Simulation summary

CdLa<sub>3</sub>O in Pm-3m, no. 221 (-1% [110] uniaxial strain) was studied in r2SCAN+D3(BJ), where its E(ε) − E(0) equals 0.818 meV atom⁻¹ and its uniaxial tensile stress (negative in compression) equals -0.995 GPa.